Task: estimate the HISS result for the Si_2O≡Si• dangling bond with added OH, near the HfSiO4/Si(001) interface (d = 0.6 Å into Si, interface 2: lower Si(001)/HfSiO4) (remark: one site in one model; the site was built around H, so may be tight; a lower structure may be missing; not checked against measurements).
Answer: binding energy (positive if bound) relative to a free OH radical, charge 0 before and after 4.97 eV, binding energy relative to the gas-phase OH radical (positive when bound), Fermi energy at the VBM of Si 4.49 eV, passivation energy relative to a free OH radical (positive for binding), mid-gap Fermi level in Si 4.97 eV and OH-radical binding energy, positive if bound, Fermi level at the conduction-band bottom of Si 4.97 eV